Computed values

Calculations on the gas-phase reaction Zr(NMe2)(OH)3 → Zr(NMe2)(OH)2 + OH with CCSD(T)//PBE0-D3(BJ) (remark: not checked against measurements) yield a BDE at 298 K of 514.9 kJ mol⁻¹.
With PBE0-D3(BJ), we obtain for the gas-phase reaction Ti(NH2)(OMe)3 → Ti(OMe)3 + NH2 (remark: not checked against measurements) a BDE at 298 K of 327.1 kJ mol⁻¹ and a ΔS of reaction at T = 298 K and p = 1 bar of 191 J/(mol K).
Calculations on the gas-phase reaction CoCp(CO)2 → Co(CO)2 + Cp with ωB97M-V//PBE0-D3(BJ) (remark: not checked against measurements; unsure, as CCSD(T) disagrees) yield a BDE at 298 K of 325.6 kJ mol⁻¹, a Gibbs free energy change of the reaction at 298 K and 1 bar of 268 kJ mol⁻¹, a Gibbs free energy change of the reaction at 500 K and 1 bar of 230 kJ mol⁻¹ and a Gibbs free energy change of the reaction at 700 K and 1 bar of 191 kJ mol⁻¹.
With ωB97M-V//PBE0-D3(BJ), we obtain for the gas-phase reaction B(CH2SiMe3)Cl2 → BCl2 + CH2SiMe3 (remark: not checked against measurements) a BDE at 298 K of 462.8 kJ mol⁻¹, a Gibbs free energy change of the reaction at 298 K and 1 bar of 403 kJ mol⁻¹, a Gibbs free energy change of the reaction at 500 K and 1 bar of 361 kJ mol⁻¹ and a Gibbs free energy change of the reaction at 700 K and 1 bar of 319 kJ mol⁻¹.
With PBE0-D3(BJ), we obtain for the gas-phase reaction SnMe3(NH2) → SnMe3 + NH2 (remark: not checked against measurements) a BDE at 298 K of 312.5 kJ mol⁻¹ and a ΔS of reaction at T = 298 K and p = 1 bar of 148 J/(mol K).
Calculations on the gas-phase reaction YF2 → YF + F with ωB97M(2)//PBE0-D3(BJ) (remark: not checked against measurements) yield a BDE at 298 K of 607.1 kJ mol⁻¹.
With CCSD(T)//PBE0-D3(BJ), we obtain for the gas-phase reaction GaCl3(py) → GaCl3 + pyridine (py: pyridine) a BDE at 298 K of 147.1 kJ mol⁻¹.
With CCSD(T)//PBE0-D3(BJ), we obtain for the gas-phase reaction AlMe2(CH2tBu) → AlMe2 + CH2tBu (remark: not checked against measurements) a BDE at 298 K of 330.7 kJ mol⁻¹.
With ωB97M-V//PBE0-D3(BJ), we obtain for the gas-phase reaction GeMe3(StBu) → GeMe3 + StBu (remark: not checked against measurements) a BDE at 298 K of 328.0 kJ mol⁻¹, a Gibbs free energy change of the reaction at 298 K and 1 bar of 274 kJ mol⁻¹, a Gibbs free energy change of the reaction at 500 K and 1 bar of 235 kJ mol⁻¹ and a Gibbs free energy change of the reaction at 700 K and 1 bar of 197 kJ mol⁻¹.
With ωB97M-V//PBE0-D3(BJ), we obtain for the gas-phase reaction AsH2(CF3) → AsH2 + CF3 a BDE at 298 K of 268.4 kJ mol⁻¹, a Gibbs free energy change of the reaction at 298 K and 1 bar of 220 kJ mol⁻¹, a Gibbs free energy change of the reaction at 500 K and 1 bar of 187 kJ mol⁻¹ and a Gibbs free energy change of the reaction at 700 K and 1 bar of 155 kJ mol⁻¹.
With r2SCAN-D4//PBE0-D3(BJ), we obtain for the gas-phase reaction MgCp(NH2) → MgCp + NH2 (remark: not checked against measurements) a BDE at 298 K of 327.1 kJ mol⁻¹.
With ωB97M(2)//PBE0-D3(BJ), we obtain for the gas-phase reaction TeMe(NiPr2) → TeMe + NiPr2 (remark: not checked against measurements; spin-orbit coupling is treated only roughly) a BDE at 298 K of 175.3 kJ mol⁻¹.
With ωB97M(2)//PBE0-D3(BJ), we obtain for the gas-phase reaction InCl3(NHMe2) → InCl3 + HNMe2 (remark: this method missed its lab check) a BDE at 298 K of 149.1 kJ mol⁻¹.
With r2SCAN-D4//PBE0-D3(BJ), we obtain for the gas-phase reaction AlMe3 → AlMe2 + Me (remark: not checked against measurements) a BDE at 298 K of 319.8 kJ mol⁻¹.
With CCSD(T)//PBE0-D3(BJ), we obtain for the gas-phase reaction TeEt2 → TeEt + Et a BDE at 298 K of 218.5 kJ mol⁻¹.
Calculations on the gas-phase reaction MoCp(allyl)(CO)2 → Mo(allyl)(CO)2 + Cp with ωB97M-V//PBE0-D3(BJ) (remark: not checked against measurements; a ground state's spin is unsure) yield a BDE at 298 K of 478.9 kJ mol⁻¹, a Gibbs free energy change of the reaction at 298 K and 1 bar of 411 kJ mol⁻¹, a Gibbs free energy change of the reaction at 500 K and 1 bar of 365 kJ mol⁻¹ and a Gibbs free energy change of the reaction at 700 K and 1 bar of 319 kJ mol⁻¹.
With ωB97M(2)//PBE0-D3(BJ), we obtain for the gas-phase reaction AsCl → As + Cl a BDE at 298 K of 302.1 kJ mol⁻¹.
Calculations on the gas-phase reaction AuMe(vtms) → AuMe + SiMe3(vinyl) (vtms: vinyltrimethylsilane) with ωB97M(2)//PBE0-D3(BJ) (remark: this method missed its lab check) yield a BDE at 298 K of 136.4 kJ mol⁻¹.
Calculations on the gas-phase reaction Rh(CO)3(NO) → Rh(CO)2(NO) + CO with PBE0-D3(BJ) (remark: not checked against measurements) yield a BDE at 298 K of 100.2 kJ mol⁻¹ and a ΔS of reaction at T = 298 K and p = 1 bar of 161 J/(mol K).
Calculations on the gas-phase reaction Sn(NMe2)3(OH) → Sn(NMe2)3 + OH with CCSD(T)//PBE0-D3(BJ) (remark: not checked against measurements) yield a BDE at 298 K of 364.4 kJ mol⁻¹.
With PBE0-D3(BJ), we obtain for the gas-phase reaction MoO2(iPr-amd)2 → MoO2(iPr-amd) + iPr-amd (iPr-amd: N,N'-diisopropylacetamidinato) (remark: not checked against measurements) a BDE at 298 K of 266.8 kJ mol⁻¹ and a ΔS of reaction at T = 298 K and p = 1 bar of 252 J/(mol K).
With PBE0-D3(BJ), we obtain for the gas-phase reaction Si(SiMe3)4 → Si(SiMe3)3 + SiMe3 a BDE at 298 K of 316.0 kJ mol⁻¹ and a ΔS of reaction at T = 298 K and p = 1 bar of 224 J/(mol K).
With CCSD(T)//PBE0-D3(BJ), we obtain for the gas-phase reaction Cu(acac)(PMe3) → Cu(acac) + PMe3 (acac: acetylacetonato) a BDE at 298 K of 174.0 kJ mol⁻¹.
With CCSD(T)//PBE0-D3(BJ), we obtain for the gas-phase reaction SiF4(NH3) → SiF4 + NH3 (remark: not checked against measurements) a BDE at 298 K of 27.1 kJ mol⁻¹.
Calculations on the gas-phase reaction Co(CO)2(NO)(NH3) → Co(CO)(NO)(NH3) + CO with ωB97M(2)//PBE0-D3(BJ) (remark: this method missed its lab check; the functionals disagree widely) yield a BDE at 298 K of 182.7 kJ mol⁻¹.
With r2SCAN-D4//PBE0-D3(BJ), we obtain for the gas-phase reaction SnH3(SH) → SnH3 + SH (remark: not checked against measurements) a BDE at 298 K of 295.8 kJ mol⁻¹.
Calculations on the gas-phase reaction BCl(OH)2 → B(OH)2 + Cl with ωB97M-V//PBE0-D3(BJ) (remark: not checked against measurements) yield a BDE at 298 K of 516.4 kJ mol⁻¹, a Gibbs free energy change of the reaction at 298 K and 1 bar of 476 kJ mol⁻¹, a Gibbs free energy change of the reaction at 500 K and 1 bar of 448 kJ mol⁻¹ and a Gibbs free energy change of the reaction at 700 K and 1 bar of 420 kJ mol⁻¹.
With ωB97M-V//PBE0-D3(BJ) in PySCF, we obtain for the gas-phase reaction TaCl → Ta + Cl (remark: spin-orbit coupling is treated only roughly; a ground state's spin is unsure; the program warned about an electronic state) a BDE at 298 K of 395.4 kJ mol⁻¹.
Calculations on the gas-phase reaction GaBr3(C2H4) → GaBr3 + C2H4 with ωB97M-V//PBE0-D3(BJ) (remark: this method missed its lab check; a ligand is only loosely held) yield a BDE at 298 K of 38.2 kJ mol⁻¹, a Gibbs free energy change of the reaction at 298 K and 1 bar of -1 kJ mol⁻¹, a Gibbs free energy change of the reaction at 500 K and 1 bar of -29 kJ mol⁻¹ and a Gibbs free energy change of the reaction at 700 K and 1 bar of -57 kJ mol⁻¹.
Calculations on the gas-phase reaction GaMe2(dmp) → GaMe2 + dmp (dmp: 3-dimethylaminopropyl) with CCSD(T)//PBE0-D3(BJ) (remark: not checked against measurements) yield a BDE at 298 K of 389.5 kJ mol⁻¹.
Calculations on the gas-phase reaction SiH3(CF3) → SiH2(CF3) + H with r2SCAN-D4//PBE0-D3(BJ) yield a BDE at 298 K of 370.6 kJ mol⁻¹.
With PBE0-D3(BJ), we obtain for the gas-phase reaction SbPh3 → SbPh2 + Ph (remark: not checked against measurements) a BDE at 298 K of 280.9 kJ mol⁻¹ and a ΔS of reaction at T = 298 K and p = 1 bar of 198 J/(mol K).